Calculated properties

Q: What does RPBE give for monoclinic As3Ga6NPSb in Cm, monoclinic (remark: doubtful: it includes the strain energy of another functional's geometry)?
A: The enthalpy of mixing ΔH_mix from the Cm end members Ga6P2As3Sb and Ga6N2As3Sb is -5.799 meV per atom.

In experiments on bulk MgSe (zinc blende, F-43m), the band gap is 4.05 eV (300 K).
Task: estimate the HSE06@PBE result for the (110) surface of rock-salt MgSe in Fm-3m (5.8 Å film).
Answer: calculated bandgap energy 1.0 eV

Task: estimate the PBE result for a neutral vacant tantalum site in monoclinic tantalum(V) oxide in C2/m, monoclinic (28-atom supercell).
Answer: mean outward NN displacement Δr around the defect 0.003 Å and maximum host-atom displacement Δr_max 0.794 Å

Q: What does mBJ give for a neutral Se-on-W antisite in WMoSe4 in P-6m2 (24-atom cell) (remark: doubtful)?
A: The net spin magnetization integrated over the cell is 0.125 μB and the max. atomic spin moment ms is 0.102 μB.

Q: What does LDA give for orthorhombic B3N2P(100) in Imm2, orthorhombic (6.9 Å thick film)?
A: The specific surface energy is 1.4 J m⁻².

Task: estimate the HSE06@PBE result for BiSbTe3 in P2/m.
Answer: calculated lowest direct band-gap energy E_dir 0.458 eV

Q: What does LDA give for monoclinic GaSbSe2Te in Pm, monoclinic?
A: The N(E) within ~0.4 eV of EF is 0.312 states/eV per atom.

Q: What does PBEsol give for Bi2Sb2S3Te3 in Cm?
A: The formation energy from the elements is -0.2 eV/atom.

Task: estimate the PBE+D3 result for the (11-20) surface of In3As2Sb in P3m1 (6.6 Å film).
Answer: VBM depth below vacuum 4.7 eV

Task: estimate the PBEsol result for a neutral Ge interstitial in hexagonal-diamond Ge in P63/mmc (48-atom cell).
Answer: maximum host-atom displacement Δr_max 0.090 Å

Task: estimate the PBE result for a neutral vacant magnesium site in orthorhombic F4MgNi in Cmmm, orthorhombic (24-atom host supercell, chemical potentials taken from the elemental phases) (remark: doubtful).
Answer: E_f 9.0 eV

Task: estimate the LDA result for a sheet of MoReS2Se2 in Cm (1 layer) (remark: doubtful).
Answer: work function Φ 4.9 eV